DFT results

* AgReS$_{4}$ (#23): r2SCAN+rVV10 calculated smallest direct gap 1.13 eV
* VF$_{3}$ (#167): HSE06+D3 calculated smallest direct gap 3.09 eV, ρ 3.62 g/cm³ [lab value: density 3.363 g/cm³ (hexagonal)]
* Rb$_{2}$KYF$_{6}$ (#148): HSE06 calculated smallest direct gap 8.62 eV
* Rb2PdI2Br4 (I4/mmm, tetragonal): HSEsol calculated smallest direct gap 0.91 eV, calculated electronic band gap E$_{g}$ with SOC included 0.59 eV, ρ 4.68 g/cm³, energy above the lowest-energy combination of other phases 43 meV per atom
* KRe$_{2}$N$_{5}$ (#166): HSE06 calculated smallest direct gap 0.28 eV
* Cs$_{2}$CuBi (#63): HSE06 calculated smallest direct gap 1.35 eV
* AlAsO$_{4}$ (#13): r2SCAN calculated smallest direct gap 3.46 eV
* CaMg$_{9}$O$_{10}$ (#65): HSE06 calculated smallest direct gap 5.93 eV
* KAlP$_{2}$S$_{6}$ (#43): HSE06 calculated smallest direct gap 3.66 eV
* montroydite (HgO) (Pnma): HSE06 calculated smallest direct gap 2.88 eV
* Si4BiAs5 (Cm): HSE06 calculated smallest direct gap 1.57 eV
* Na$_{2}$PdF$_{4}$ (#14): HSE06 calculated smallest direct gap 3.58 eV
* Tl$_{2}$NiF$_{4}$ (#139): r2SCAN+rVV10 calculated smallest direct gap 2.88 eV
* Ni$_{3}$Ta$_{2}$S$_{8}$ (#69): PBE calculated smallest direct gap 0.37 eV
* RbKNb2O6 (Imm2), no spin: r2SCANh calculated smallest direct gap 3.71 eV, ρ 5.09 g/cm³
* Rb$_{2}$PtC$_{2}$ (#164): PBE calculated smallest direct gap 1.08 eV